{"formula": "Hf₂Ta₂Al₃", "sg": "P6/mmm", "xc": "r²SCAN", "remark": "doubtful: two programs disagree under PBEsol", "phonon-induced electrical resistivity in the c direction at room temperature [μΩ cm]": 29.97, "electron-phonon interaction constant lambda": 0.506}
{"formula": "MgLa₂HfO₆", "sg": "R-3", "xc": "HSE06+BSE", "remark": "doubtful", "lowest direct exciton binding energy [eV]": 0.675, "energy of the first bright exciton [eV]": 5.734, "n(589 nm) with excitonic effects": 2.128}
{"formula": "In₃Ga₃P₅As", "sg": "P3m1", "xc": "rev-vdW-DF2", "calculated bandgap [eV]": 0.2}
{"formula": "IrPdCuGa", "sg": "F-43m", "case": "+2% biaxial strain in the (001) plane", "xc": "GGA-PBEsol", "wavenumber of the lowest-lying optical phonon at the Brillouin zone centre (negative if imaginary) [cm-1]": 133.6}